ZrN in P63/mmc
functional: DFT-LDA
density of states N(E) averaged over approximately E_F ± 0.4 eV: 0.260 states/eV per atom

2H-WSSe, nanosheet, 3-layer slab
functional: rev-vdW-DF2
remark: doubtful
VBM depth below vacuum: 3.78 eV

Zr2Al in I4/mcm
functional: DFT-LDA
density of states N(E) averaged over approximately E_F ± 0.2 eV: 1.148 states/eV per atom

AuCuIn in Cmcm, (001) surface, 9.1 Å film
functional: DFT (PBE)
electron work function: 4.46 eV

trigonal MgCd₅Se₃Te₃ in P3m1
functional: DFT (PBEsol)
lattice parameter a: 4.442 Å
cell parameter along the c axis: 21.75 Å

orthorhombic iridium in Cmcm
functional: DFT (PBEsol)
lattice parameter a: 2.719 Å
unit cell dimension b: 4.714 Å
cell parameter along the c axis: 4.414 Å
ρ_calc: 22.56 g/cm³
mean nearest-neighbour distance: 2.708 Å
mean Ir–neighbor distance (12 nearest neighbors): 2.715 Å
measured: Ir (Fm-3m): density = 22420 kg/m³ (at STP)

rocksalt scandium phosphide in Fm-3m, Si replacing P, 1 in every 16 substituted
functional: DFT (PBEsol)
lattice parameter a: 5.262 Å
mean distance between the dopant and its 6 nearest neighbours: 2.672 Å
lattice volume change on a per-atom basis: 0.504 %

monoclinic Ta₂W₄C₅N in Cm
functional: PET-OMat-S (machine-learned potential)
Hill shear modulus: 231.9 GPa
Young's modulus E in the Hill approximation: 570.2 GPa
max. Γ phonon freq. (computed cell): 664.6 cm-1
ΔH_mix relative to TaW₂N₃ (Amm2) and TaW₂C₃ (Amm2): -27.09 meV atom⁻¹
Poisson's ratio (Hill): 0.229
longitudinal sound speed in the polycrystalline material: 6.641 km/s

IrPt2NiAl4 in Pmm2, Cd substituting for Al (next to 6 Al, 2 Ir and 6 Pt), 25% Cd
functional: DFT (PBE)
density of states N(E) averaged over approximately E_F ± 0.4 eV: 0.351 states/eV per atom

Zn2CdSb2P4 in P-42m, Cu substituting for Cd, 1 in 4
functional: DFT (PBE)
ΔE_sub: 0.62 eV

monoclinic W₃Mo₅N₈ in Cm, neutral N vacancy (site 3 of 6), 32-atom supercell
functional: r2SCAN+SOC
density of states N(E) averaged over approximately E_F ± 0.4 eV: 0.368 states/eV per atom

monoclinic InAlTe₃ in Cm
functional: DFT-LDA
remark: doubtful: it includes the strain energy of another functional's geometry
formation energy per atom: -0.28 eV per atom

trigonal SiGe in P3m1, neutral Si vacancy (site 1 of 3), +1.5% biaxial strain in the (0001) plane (cubic {111}), 24-atom supercell, Ge-rich conditions
functional: SevenNet-0 (machine-learned potential)
formation energy E_f: 1.28 eV

TiSnS₄, (110) slab, thickness ≈ 8 Å, indices referred to the ordered cell, Te substituted for the outermost S
functional: DFT (PBE)
conduction band minimum below the vacuum level: 5.44 eV

1T-hafnium disulphide in P-3m1
functional: PET-OMat-S+D3(BJ) (machine-learned potential)
formation energy per atom: -1.71 eV per atom

α-cristobalite germania(001) slab, 9.1-Å-thick slab
functional: DFT (PBE)
VBM depth below vacuum: 8.09 eV